Computed values

Task: estimate the r2SCAN shifted to the HSE06 gap result for orthorhombic LiHfCO7P [Pmn21, no. 31].
Answer: n∞ 1.51, ε∞ 2.28, refractive index n (λ = 589 nm) 1.52, static electronic birefringence 0.046, birefringence value (Δn) at λ = 589 nm 0.048 and constringence 57